First-principles data

scandium-doped wurtzite GaN (12.5% of cation sites), zero pressure, one Ga₄₂Sc₆N₄₈ SQS by r²SCAN+rVV10 (remark: this method missed its lab check) → optical permittivity perpendicular to c 5.54, optical permittivity along c 5.70
wurtzite ZnO with Li on 8.33% of the cation sites and B on 8.33% of the cation sites, stress-free, one quasi-random Zn40Li4B4O48 cell by LDA (remark: the same calculation in r2SCAN+rVV10 missed its lab check) → optical permittivity perpendicular to c 4.44, optical permittivity along c 4.53